First-principles data

According to MACE-MPA-0 (machine-learned potential), BaRhGa in P4/nmm (remark: doubtful: it relaxed to a cell whose proportions differ from the given one's by over 8%) has an elastic constant C44 of 9.16 GPa, a Poisson's ratio (Hill average) of 0.171, a longitudinal speed of sound in a polycrystal of 1.928 km/s, a transverse speed of sound in a polycrystal of 1.214 km/s and an elastic Debye temperature of 129.0 K.
At the PET-OMat-S (machine-learned potential) level, double half-Heusler Ti2Ni2InSb shows an elastic constant C44 of 59.89 GPa, a Poisson's ratio (Hill average) of 0.276, a longitudinal speed of sound in a polycrystal of 5.343 km/s, a transverse speed of sound in a polycrystal of 2.971 km/s and an elastic Debye temperature of 379.4 K.
According to PET-OMat-S (machine-learned potential), In3Al3NP5 in P3m1 has an elastic constant C44 of 34.20 GPa, a Poisson's ratio (Hill average) of 0.280, a Vickers hardness (empirical estimate) of 5.895 GPa, a longitudinal speed of sound in a polycrystal of 5.824 km/s, a transverse speed of sound in a polycrystal of 3.217 km/s and an elastic Debye temperature of 382.0 K.
At the SOGGA level, MgHfNi2 in Fm-3m shows an elastic constant C44 of 75.39 GPa, a Poisson's ratio (Hill average) of 0.314, a longitudinal speed of sound in a polycrystal of 4.883 km/s, a transverse speed of sound in a polycrystal of 2.545 km/s and an elastic Debye temperature of 348.9 K.
At the PET-OMAD-S (machine-learned potential) level, ZrPd6Sb in P4/mmm shows an elastic constant C44 of 79.64 GPa, a Poisson's ratio (Hill average) of 0.318, a longitudinal speed of sound in a polycrystal of 4.711 km/s, a transverse speed of sound in a polycrystal of 2.432 km/s and an elastic Debye temperature of 323.3 K.
At the PET-OMAD-S (machine-learned potential) level, TiIn3 in I4/mmm shows an elastic constant C44 of 41.05 GPa, a Poisson's ratio (Hill average) of 0.273, a longitudinal speed of sound in a polycrystal of 4.207 km/s, a transverse speed of sound in a polycrystal of 2.351 km/s and an elastic Debye temperature of 284.9 K.
According to PET-OMat-S (machine-learned potential), TlGa2Al3As6 in P3m1 has an elastic constant C44 of 24.58 GPa, a Poisson's ratio (Hill average) of 0.274, a longitudinal speed of sound in a polycrystal of 4.556 km/s, a transverse speed of sound in a polycrystal of 2.543 km/s and an elastic Debye temperature of 288.8 K.
At the DFT-PBEsol level, In3Ga3As4Sb2 in P3m1 shows an elastic constant C44 of 24.84 GPa, a Poisson's ratio (Hill average) of 0.277, a Vickers hardness (empirical estimate) of 4.318 GPa, a longitudinal speed of sound in a polycrystal of 4.094 km/s, a transverse speed of sound in a polycrystal of 2.273 km/s and an elastic Debye temperature of 250.0 K.
At the PET-OMat-S (machine-learned potential) level, Na2YScS4 in P-3m1 shows an elastic constant C44 of 13.86 GPa, a Poisson's ratio (Hill average) of 0.279, a longitudinal speed of sound in a polycrystal of 5.271 km/s, a transverse speed of sound in a polycrystal of 2.918 km/s and an elastic Debye temperature of 345.5 K.
According to PET-MAD-S 1.6 (machine-learned potential), InGaAl3P5 in R3m has an elastic constant C44 of 38.31 GPa, a Poisson's ratio (Hill average) of 0.260, a Vickers hardness (empirical estimate) of 6.563 GPa, a longitudinal speed of sound in a polycrystal of 6.422 km/s, a transverse speed of sound in a polycrystal of 3.655 km/s and an elastic Debye temperature of 435.3 K.
According to PET-OMat-S (machine-learned potential), CaTiNbIr2 in I-4m2 has an elastic constant C44 of 35.08 GPa, a Poisson's ratio (Hill average) of 0.371, a longitudinal speed of sound in a polycrystal of 4.463 km/s, a transverse speed of sound in a polycrystal of 2.018 km/s and an elastic Debye temperature of 248.2 K.
According to DFT-PBEsol, Mg2Ti3Ag in P4/mmm (remark: doubtful: it relaxed to a cell whose proportions differ from the given one's by over 8%) has an elastic constant C44 of 57.04 GPa, a largest spin moment on one atom of 0.553 μB, a Drude plasma energy (mean over directions) of 2.700 eV, a Drude plasma energy (in the basal plane) of 2.984 eV, a Drude plasma energy (along c) of 2.014 eV and a resistivity times mean free path, ρλ (mean over directions) of 16.24 10⁻¹⁶ Ω m².